Calculated properties

At the r2SCAN+rVV10 level, trigonal barium manganese cadmium antimonide Ba<sub>2</sub>MnCd<sub>3</sub>Sb<sub>4</sub> (space group P3m1) shows a site magnetic moment (max.) of 4.39 μ_B, a saturation magnetization of 0.00 T and a ferromagnetic stabilization energy relative to the lowest competing magnetic order of -46 meV per magnetic atom.
At the r2SCAN meta-GGA level, tetragonal platinum nickel germanide Pt<sub>2</sub>NiGe (space group P4/mmm) shows a site magnetic moment (max.) of 0.58 μ_B, a saturation magnetization of 0.00 T, a spin polarization ratio at the Fermi energy (absolute value) of 0.0 % and a ferromagnetic stabilization energy relative to the lowest competing magnetic order of -24 meV per magnetic atom.
According to r2SCAN+rVV10, monoclinic NiTeO<sub>4</sub> (space group P2<sub>1</sub>/c) has a site magnetic moment (max.) of 1.64 μ_B, a saturation magnetization of 0.00 T and a ferromagnetic stabilization energy relative to the lowest competing magnetic order of -32 meV per magnetic atom.
At the r2SCAN meta-GGA level, monoclinic sodium ruthenium oxide NaRuO<sub>2</sub> (space group C2/m) shows a site magnetic moment (max.) of 0.65 μ_B and a spin polarization ratio at the Fermi energy (absolute value) of 100 %.
According to r2SCAN meta-GGA, tetragonal manganese nickel hydride Mn<sub>3</sub>NiH (space group P-4m2) has a site magnetic moment (max.) of 3.23 μ_B, a saturation magnetization of 0.00 T, a spin polarization ratio at the Fermi energy (absolute value) of 0.0 % and a ferromagnetic stabilization energy relative to the lowest competing magnetic order of -164 meV per magnetic atom.
At the r2SCAN meta-GGA level, Dy2CoAs2 (space group P63/mmc) (remark: 4f moments left out) shows a site magnetic moment (max.) of 1.31 μ_B, a saturation magnetization of 0.00 T, a spin polarization ratio at the Fermi energy (absolute value) of 0.0 % and a ferromagnetic stabilization energy relative to the lowest competing magnetic order of -61 meV per magnetic atom.
According to r2SCAN+rVV10, hexagonal intermetallic Ti<sub>2</sub>Sn (space group P6<sub>3</sub>/mmc) (remark: the magnetic order is undecided) has a site magnetic moment (max.) of 0.08 μ_B, a saturation magnetization of 0.01 T, a spin polarization ratio at the Fermi energy (absolute value) of 3 % and a ferromagnetic stabilization energy relative to the lowest competing magnetic order of 0.0 meV per magnetic atom.
According to r2SCAN+U, orthorhombic lithium chromium fluoride LiCrF<sub>4</sub> (space group Cmmm) (remark: the magnetic order is undecided) has a site magnetic moment (max.) of 2.38 μ_B, a saturation magnetization of 0.55 T and a ferromagnetic stabilization energy relative to the lowest competing magnetic order of 0.0 meV per magnetic atom.
According to r2SCAN meta-GGA, YbNiSb (space group F-43m) has a site magnetic moment (max.) of 0.51 μ_B and a spin polarization ratio at the Fermi energy (absolute value) of 2 %.
At the r2SCAN meta-GGA level, cubic potassium iridium hydride K<sub>2</sub>IrH<sub>6</sub> (space group Fm-3m) (remark: the magnetic order is undecided) shows a site magnetic moment (max.) of 0.42 μ_B, a saturation magnetization of 0.09 T and a ferromagnetic stabilization energy relative to the lowest competing magnetic order of 0.0 meV per magnetic atom.
At the r2SCAN meta-GGA level, LiRh (space group P-6m2) (remark: the magnetic order is undecided) shows a site magnetic moment (max.) of 0.48 μ_B, a saturation magnetization of 0.00 T, a spin polarization ratio at the Fermi energy (absolute value) of 0.0 % and a ferromagnetic stabilization energy relative to the lowest competing magnetic order of -4 meV per magnetic atom.
At the r2SCAN+rVV10 level, hexagonal copper scandium oxide CuScO<sub>3</sub> (space group P6<sub>3</sub>/mmc) shows a site magnetic moment (max.) of 0.15 μ_B, a saturation magnetization of 0.06 T, a spin polarization ratio at the Fermi energy (absolute value) of 77 % and a ferromagnetic stabilization energy relative to the lowest competing magnetic order of 2 meV per magnetic atom.